DFT results

At the rev-vdW-DF2 level, Ti(N(CH3)2)2Cl2 adsorbed on Al-terminated Al3Ti(110) precovered with 2.9 CH3CH(CH2)CH3 per nm² (1.4 nm² cell) (remark: the layer rearranges into a higher form than its reference, and a lower one may exist; the search may have missed a lower arrangement of the layer) shows a shortest bond from adsorbate Ti to surface Ti of 2.77 Å, a shortest bond from adsorbate Ti to surface Al of 2.88 Å, a shortest bond from adsorbate N to surface Al of 1.96 Å, a shortest bond from adsorbate Cl to surface Al of 2.45 Å, a longest Ti-N bond length within the adsorbate of 2.26 Å and a longest C-N bond length within the adsorbate of 1.48 Å.